Computed values

Calculations on Hf3SSe2Te3 [P3m1, No. 156] (+1.6% biaxial strain in the (0001) plane, other dimensions held) with DFT (LDA) yield a density of states N(E) averaged over approximately E_F ± 0.2 eV of 0.226 states/eV per atom.

With TPSS, we obtain for Mg2Ir2Ga3 [C2/m] a density of states N(E) averaged over approximately E_F ± 0.2 eV of 0.376 states/eV per atom.

With DFT (r2SCAN), we obtain for Zr4RhCo3 [P4/mmm, No. 123] a density of states N(E) averaged over approximately E_F ± 0.2 eV of 1.053 states/eV per atom.

Calculations on Sc3Ir2Ag3 [P-62m, No. 189] with hybrid DFT (HSE06) yield a density of states N(E) averaged over approximately E_F ± 0.2 eV of 0.375 states/eV per atom, a Voigt–Reuss–Hill shear modulus of 46.20 GPa, a modulus of elasticity (Hill average) of 121.5 GPa, a C11 of 171.3 GPa, a C12 of 90.91 GPa and a C13 of 68.17 GPa.

Calculations on VZrPtS6 [P3m1, No. 156] (on the lattice of HfZrPtS6) with N12 yield a density of states N(E) averaged over approximately E_F ± 0.2 eV of 0.412 states/eV per atom, a spin polarization near the Fermi level of 80.12 % and a largest local spin magnetic moment μ_spin of 1.210 μ_B.

With DFT (r2SCAN), we obtain for TaRh2B4 [Immm] a density of states N(E) averaged over approximately E_F ± 0.2 eV of 0.204 states/eV per atom, a Voigt–Reuss–Hill shear modulus of 169.9 GPa, a modulus of elasticity (Hill average) of 432.2 GPa, a Poisson's ratio (Hill) of 0.272, a longitudinal sound speed in the polycrystalline material of 7.089 km s⁻¹ and an isotropic aggregate V_S of 3.970 km s⁻¹.

Calculations on Nb4Mo3Ir2 [P-3m1, No. 164] with r²SCAN+rVV10 yield a density of states N(E) averaged over approximately E_F ± 0.2 eV of 0.824 states/eV per atom.

Calculations on TiAg5 [P4/mmm, No. 123] with hybrid DFT (HSE06) yield a density of states N(E) averaged over approximately E_F ± 0.2 eV of 0.348 states/eV per atom, a spin polarization near the Fermi level of 9.42 % and a largest local spin magnetic moment μ_spin of 1.189 μ_B.

Calculations on MnFe7 [I4/mmm, No. 139] (+5.4% shear strain between [100] and [001]) with DFT (r2SCAN) yield a density of states N(E) averaged over approximately E_F ± 0.2 eV of 0.400 states/eV per atom, a spin polarization near the Fermi level of -2.89 % and a largest local spin magnetic moment μ_spin of 2.542 μ_B.

Calculations on Ta5W4 [P-3m1, No. 164] (on the lattice of Cr5W4) with MS-PBEl yield a density of states N(E) averaged over approximately E_F ± 0.2 eV of 0.438 states/eV per atom.

With DFT (r2SCAN), we obtain for BaIr2Ga5 [Immm, No. 71] a density of states N(E) averaged over approximately E_F ± 0.2 eV of 0.397 states/eV per atom, a Voigt–Reuss–Hill shear modulus of 34.68 GPa, a modulus of elasticity (Hill average) of 82.71 GPa, a Poisson's ratio (Hill) of 0.192, a longitudinal sound speed in the polycrystalline material of 3.222 km s⁻¹ and an isotropic aggregate V_S of 1.989 km s⁻¹.

Calculations on Fr2CuCl5 [P4/mmm, No. 123] (+1.5% biaxial strain in the (001) plane) with DFT (PBEsol) yield a density of states N(E) averaged over approximately E_F ± 0.2 eV of 0.499 states/eV per atom, a spin polarization near the Fermi level of 50.43 %, an E_strain of 0.369 meV/atom and an average in-plane normal stress (+ tensile, − compressive) of 0.161 GPa.

Calculations on In3GaNSb3 [Pm] with r²SCAN+D3(BJ) yield a density of states N(E) averaged over approximately E_F ± 0.2 eV of 0.111 states/eV per atom.

Calculations on Nb3Ni2 [P63/mmc] (+3.38% shear strain between [11-20] and [0001]) with DFT (PBEsol) yield a density of states N(E) averaged over approximately E_F ± 0.2 eV of 1.266 states/eV per atom, an E_strain of 4.254 meV/atom and a shear stress component of 2.447 GPa.

Calculations on PdPt2SbTe [P21/m] with SCAN (remark: doubtful: the cells may differ in a second way, such as a distortion that only some of them made, so their differences needn't come from the stated change) yield a density of states N(E) averaged over approximately E_F ± 0.2 eV of 0.435 states/eV per atom.

Calculations on Ge4SiC [P3m1] (at 10 GPa) with DFT (r2SCAN) yield a density of states N(E) averaged over approximately E_F ± 0.2 eV of 0.137 states/eV per atom.

Calculations on β-Nb2C [P-31m] with MS-B86bl yield a density of states N(E) averaged over approximately E_F ± 0.2 eV of 0.416 states/eV per atom.

With DFT (r2SCAN), we obtain for GaSb [Cmcm, No. 63] (remark: doubtful: it relaxed to a cell whose proportions differ from the given one's by over 8%) a density of states N(E) averaged over approximately E_F ± 0.2 eV of 0.425 states/eV per atom, an average electron speed at the Fermi level of 8.823 10⁵ m/s and a total energy per atom referenced to the wurtzite (B4) structure of 256.8 meV/atom.

Calculations on CaPt2GaPb [P4/nmm, No. 129] (-0.8% biaxial strain in the (001) plane) with DFT (r2SCAN) yield a density of states N(E) averaged over approximately E_F ± 0.2 eV of 0.459 states/eV per atom and an average in-plane normal stress (+ tensile, − compressive) of -0.518 GPa.

Calculations on ReO3 [P6/mmm] with PBEsol+SOC yield a density of states N(E) averaged over approximately E_F ± 0.2 eV of 0.203 states/eV per atom and an average electron speed at the Fermi level of 7.067 10⁵ m/s.

Calculations on Ru2Co3PtAl2 [Pmmm, No. 47] with hybrid DFT (HSE06) (remark: doubtful: it relaxed to a cell whose proportions differ from the given one's by over 8%) yield a density of states N(E) averaged over approximately E_F ± 0.2 eV of 0.353 states/eV per atom.

Calculations on RhSn2 [Fm-3m, No. 225] with HSE12s yield a density of states N(E) averaged over approximately E_F ± 0.2 eV of 0.312 states/eV per atom, an average electron speed at the Fermi level of 10.33 10⁵ m/s, a Voigt–Reuss–Hill shear modulus of 35.46 GPa, a modulus of elasticity (Hill average) of 96.77 GPa, a C11 of 171.8 GPa and a C12 of 92.88 GPa.

With WC, we obtain for Sc2SiSe [R-3m, No. 166] a density of states N(E) averaged over approximately E_F ± 0.2 eV of 0.250 states/eV per atom and an average electron speed at the Fermi level of 4.900 10⁵ m/s.

With HSE06+D3(BJ), we obtain for PtNb2S4Se2 [C2/m, No. 12] (+1.2% biaxial strain in the (010) plane) a density of states N(E) averaged over approximately E_F ± 0.2 eV of 0.138 states/eV per atom.

With DFT (LDA), we obtain for BaAuP [P-6m2, No. 187] (+0.5% uniaxial strain along [0001]) a density of states N(E) averaged over approximately E_F ± 0.2 eV of 0.157 states/eV per atom, an E_strain of 0.222 meV/atom and a uniaxial stress (+ tensile, − compressive) of 0.398 GPa.

Calculations on Mn3N [P6322] (-0.8% biaxial strain in the (10-10) plane) with DFT (PBEsol) yield a density of states N(E) averaged over approximately E_F ± 0.2 eV of 1.257 states/eV per atom, a spin polarization near the Fermi level of 17.66 %, a largest local spin magnetic moment μ_spin of 1.030 μ_B, an E_strain of 1.658 meV/atom and an average in-plane normal stress (+ tensile, − compressive) of -3.485 GPa.

Calculations on RuCoAl2 [P4/mmm, No. 123] with HLE17 yield a density of states N(E) averaged over approximately E_F ± 0.2 eV of 0.367 states/eV per atom and an average electron speed at the Fermi level of 5.937 10⁵ m/s.

With DFT (PBEsol), we obtain for Mo3C2 [Cmcm, No. 63] (on the lattice of Fe3C2) a density of states N(E) averaged over approximately E_F ± 0.2 eV of 0.328 states/eV per atom, a Voigt–Reuss–Hill shear modulus of 303.9 GPa, a modulus of elasticity (Hill average) of 829.3 GPa, a Poisson's ratio (Hill) of 0.364, a longitudinal sound speed in the polycrystalline material of 10.66 km s⁻¹ and an isotropic aggregate V_S of 4.928 km s⁻¹.

With DFT (r2SCAN), we obtain for IrNiCu2 [C2/m, No. 12] (-1% biaxial strain in the (100) plane) a density of states N(E) averaged over approximately E_F ± 0.2 eV of 0.853 states/eV per atom, an average electron speed at the Fermi level of 3.190 10⁵ m/s, an E_strain of 3.606 meV/atom and an average in-plane normal stress (+ tensile, − compressive) of -4.995 GPa.

With LDA (VWN), we obtain for Nb3W2 [I4/mmm, No. 139] a density of states N(E) averaged over approximately E_F ± 0.2 eV of 0.807 states/eV per atom.

Calculations on CeSn [I4_1/amd, No. 141] with PBEsol+SOC yield a density of states N(E) averaged over approximately E_F ± 0.2 eV of 3.753 states/eV per atom, a largest local spin magnetic moment μ_spin of 0.421 μ_B and a maximum absolute m_orb over all atomic sites of 0.313 μ_B.

Calculations on Li3Ag2Cu [Amm2, No. 38] with hybrid DFT (HSE06) yield a density of states N(E) averaged over approximately E_F ± 0.2 eV of 0.267 states/eV per atom.